First-principles data

| formula | system | functional | remark | ε∞ perpendicular to c | high-frequency dielectric constant parallel to the c axis |
|---|---|---|---|---|---|
| wurtzite AlN with Sb on 4.17% of the cation sites | stress-free, one quasi-random Al46Sb2N48 cell | r2SCAN | the same calculation in r2SCAN+rVV10 missed its lab check | 4.53 | 4.70 |
| wurtzite GaN co-doped with Zn (16.7% of cation sites) and Si (16.7% of cation sites) | cell and ions relaxed to zero stress, single Ga32Zn8Si8N48 SQS cell | r2SCAN+rVV10 | this method missed its lab check | 5.30 | 5.48 |
| wurtzite GaN co-doped with Mg (25% of cation sites) and W (8.33% of cation sites) | cell and ions relaxed to zero stress, single Ga32Mg12W4N48 SQS cell | PBEsol | the same calculation in r2SCAN+rVV10 missed its lab check | 6.43 | 6.66 |
| wurtzite AlN with Ga on 66.7% of the cation sites | stress-free, one quasi-random Ga32Al16N48 cell | r2SCAN+rVV10 | this method missed its lab check | 4.93 | 5.09 |
| wurtzite AlN co-doped with Mg (12.5% of cation sites) and Ti (12.5% of cation sites) | cell and ions relaxed to zero stress, single Al36Mg6Ti6N48 SQS cell | r2SCAN | the same calculation in r2SCAN+rVV10 missed its lab check | 4.75 | 5.08 |
| wurtzite Al0.75Sc0.25N co-doped with Ca (2.08% of cation sites) and Si (2.08% of cation sites) | cell and ions relaxed to zero stress, single Al34Sc12SiCaN48 SQS cell | r2SCAN+rVV10 | this method missed its lab check | 4.82 | 5.02 |
| wurtzite GaN with La on 16.7% of the cation sites | (0001) film at -3% biaxial strain, one quasi-random Ga40La8N48 cell | r2SCAN | the same calculation in r2SCAN+rVV10 missed its lab check | 6.04 | 6.38 |
| AlN (wurtzite), Sc content 41.7% of cation sites | cell and ions relaxed to zero stress, single Al28Sc20N48 SQS cell | r2SCAN | the same calculation in r2SCAN+rVV10 missed its lab check | 5.12 | 5.38 |
| wurtzite GaN co-doped with Ca (8.33% of cation sites) and Zr (8.33% of cation sites) | (0001) film, -2% epitaxial strain, one Ga40Ca4Zr4N48 SQS supercell | r2SCAN+rVV10 | this method missed its lab check | 5.64 | 5.92 |
| wurtzite GaN with Ca on 6.25% of the cation sites and compensating vacancies on 2.08% of the N sites | stress-free, one quasi-random Ga45Ca3N47 cell | HSE06 | the same calculation in r2SCAN+rVV10 missed its lab check | 5.22 | 5.34 |
| wurtzite-type Al0.67Sc0.33N containing Hf at 18.8% of cation sites and charge-balancing cation vacancies at 6.25% of cation sites | cell and ions relaxed to zero stress, single Al20Sc16Hf9N48 SQS cell | HSE06 | the same calculation in r2SCAN+rVV10 missed its lab check | 5.25 | 5.74 |
| wurtzite GaN co-doped with Li (4.17% of cation sites) and Ti (8.33% of cation sites) | cell and ions relaxed to zero stress, single Ga42Ti4Li2N48 SQS cell | r2SCAN | the same calculation in r2SCAN+rVV10 missed its lab check | 5.65 | 5.83 |
| wurtzite ZnO with Li on 4.17% of the cation sites and Y on 4.17% of the cation sites | stress-free, one quasi-random Zn44Li2Y2O48 cell | r2SCAN | the same calculation in r2SCAN+rVV10 missed its lab check | 4.18 | 4.24 |
| wurtzite Ga0.75Sc0.25N with B on 12.5% of the cation sites | stress-free, one quasi-random Ga30Sc12B6N48 cell | PBEsol | the same calculation in r2SCAN+rVV10 missed its lab check | 6.33 | 6.48 |
| wurtzite GaN co-doped with Ca (12.5% of cation sites) and Si (12.5% of cation sites) | cell and ions relaxed to zero stress, single Ga36Ca6Si6N48 SQS cell | LDA | the same calculation in r2SCAN+rVV10 missed its lab check | 5.70 | 5.79 |
| wurtzite Al0.83Sc0.17N with Lu on 12.5% of the cation sites | stress-free, one quasi-random Al34Sc8Lu6N48 cell | r2SCAN | the same calculation in r2SCAN+rVV10 missed its lab check | 4.87 | 5.11 |